## Si, Zn_Si–Co_i complex, charge -1, spin 1, about C3v symmetry, nucleus: Si with 4 Si at 2.34 to 2.37 Å, 4.44 Å from the atom with the most spin, mean of 6 alike
HSE results
remark: the isotropic part lacks core polarization
²⁹Si isotropic hyperfine coupling constant: -5.20 MHz
²⁹Si anisotropic hyperfine parameter b (with A∥ = a + 2b): -0.41 MHz

## 3C-SiC in F-43m, Be on Si's site, 3C polytype, charge 0, spin 1, about C2v symmetry, nucleus: Si with 4 C at 1.86 to 1.89 Å, 3.66 Å from the atom with the most spin, mean of 2 alike
DD-PBE0 on HSE06 geometries results
remark: the isotropic part lacks core polarization
²⁹Si isotropic hyperfine coupling constant: 3.31 MHz
²⁹Si anisotropic hyperfine parameter b (with A∥ = a + 2b): -0.27 MHz